Computed values

The (1 0 0) face of SrSn2Te3 (Immm) (9.1 Å thin film) was studied in r2SCAN, where its computed bandgap energy equals 1.20 eV.
The (1 0 0) face of YNiSiN (P4/nmm) (7.2 Å thin film) was studied in r2SCAN, where its work function φ equals 3.57 eV.